{"formula": "MoN", "sg": "P3m1", "case": "O substituting for N, 1 in 18", "xc": "DFT (PBE)", "density of states within about 0.4 eV of the Fermi level [states/eV per atom]": 0.531}
{"formula": "Mg6CdHgF16", "sg": "C2/m, #12", "xc": "SevenNet-l3i5 (machine-learned potential)", "bulk modulus [GPa]": 80}
{"formula": "PdIr3Co6", "sg": "Pm, #6", "xc": "DFT (PBEsol)", "energy of formation [eV/atom]": 0.10}
{"formula": "Ti2SiGeO8", "sg": "Immm", "case": "neutral O vacancy (next to 1 Ge, 1 Si and 1 Ti), 36-atom cell", "xc": "r2SCAN meta-GGA", "mean outward shift of the defect site's first shell of neighbours [Å]": 0.010, "largest shift of a host atom [Å]": 0.667}
{"formula": "MgZnBr4", "sg": "P2/m", "xc": "PBE+D3(BJ)", "lowest optical phonon at the zone centre (negative if imaginary) [cm⁻¹]": 69.29}
{"formula": "TiSnSe4", "sg": "P2/m, #10", "case": "Sb-on-Sn substitution, 1 in 4", "xc": "PBE+D3(BJ)", "lattice constant a [Å]": 5.784, "lattice constant b [Å]": 3.655, "lattice constant c [Å]": 6.603, "mean distance from the doped site to its 6 nearest neighbours [Å]": 2.747, "change in volume per atom [%]": 0.129}
{"formula": "Ge3As4", "sg": "P-43m, #215", "case": "neutral Ge vacancy defect, 28-atom cell, Ge-rich", "xc": "DFT-LDA", "defect formation energy [eV]": 0.81}
{"formula": "LaAu", "sg": "Cmcm, #63", "case": "(010) surface, 22.7 Å film", "xc": "DFT (PBEsol)", "density of states within about 0.2 eV of the Fermi level [states/eV per atom]": 0.870}
{"formula": "sodium hydride", "sg": "Fm-3m, #225", "xc": "DFT (PBEsol)", "lattice constant a [Å]": 4.778, "density [g/cm³]": 1.461, "mean distance to the nearest neighbour [Å]": 2.389, "mean distance from Na to its 6 nearest neighbours [Å]": 2.389, "measured": "a = 4.89 Å (rock salt), density 1.36 g/cm³ (rock salt, X-ray density)"}
{"formula": "SnMgO2", "sg": "Aem2, #39", "case": "freestanding sheet, 2 layers", "xc": "HSE06@PBE", "calculated band gap [eV]": 2.01}
{"formula": "PbGeO4", "case": "(010)-cut slab, about 10 Å thick ({110} on the underlying tetragonal axes)", "xc": "DFT (PBE)", "lattice constant a [Å]": 3.172, "lattice constant b [Å]": 6.703, "mean distance to the nearest neighbour [Å]": 1.982, "height between the outermost atoms [Å]": 9.292}
{"formula": "AlBNP", "sg": "P3m1, #156", "case": "(11-20) surface, 6.3 Å film", "xc": "rev-vdW-DF2", "electron affinity [eV]": 3.61}
{"formula": "KSnAs", "sg": "P6_3mc, #186", "case": "(10-10) surface, 3.6 Å film", "xc": "DFT (PBEsol)", "surface energy [J/m2]": 0.44}
{"formula": "Zn3CdTe4", "sg": "P-43m, #215", "xc": "DFT-LDA", "elastic Debye temperature [K]": 211.5}
{"formula": "K4NaCl5", "sg": "R-3m, #166", "case": "I-on-Cl substitution (site 2 of 3), 1 in 15", "xc": "PBE+D3(BJ)", "calculated widest gap near the Fermi level [eV]": 4.390, "calculated gap between filled and empty levels [eV]": 4.390}
{"formula": "LaIn2ScO6", "sg": "R3, #146", "xc": "DFT (PBEsol)", "energy of mixing from In3ScO6 and La3ScO6 in the R3 structure [meV/atom]": -2.609}
{"formula": "La4Mn3Co5Ge4", "sg": "R3m, #160", "xc": "DFT-LDA", "energy of formation [eV/atom]": -0.32}
{"formula": "hexagonal close-packed nickel", "case": "(0001) surface, 22.1 Å film", "xc": "DFT (PBEsol)", "surface energy [J/m2]": 2.24, "measured": "Ni (Fm-3m): mean surface energy 2.28 J/m² (solid-vapor surface)"}
{"formula": "LiRh2As", "sg": "Fm-3m, #225", "case": "(110) surface, 10.3 Å film", "xc": "r2SCAN meta-GGA", "calculated band gap [eV]": 0.00}
{"formula": "gold(III) oxide", "sg": "Fdd2, #43", "case": "(010) surface, 12.8 Å film", "xc": "DFT-LDA", "electron affinity [eV]": 6.62}
{"formula": "Bi2Sb2SeTe5", "sg": "Pm, #6", "xc": "DFT-LDA", "shear modulus (Hill average) [GPa]": 24.54, "Young's modulus (Hill average) [GPa]": 60.97, "Poisson's ratio (Hill average)": 0.242}
{"formula": "TiTaNbAl9", "sg": "Cm, #8", "xc": "DFT-LDA", "volume [Å³/atom]": 15.3}
{"formula": "TlTaS3", "sg": "Pnma", "case": "(010) surface, 3.5 Å film", "xc": "rev-vdW-DF2", "ionization energy [eV]": 6.47}
{"formula": "Al2SeS", "sg": "R3m, #160", "case": "freestanding sheet, 2 layers", "xc": "optB88-vdW", "remark": "doubtful", "ionization energy [eV]": 5.98}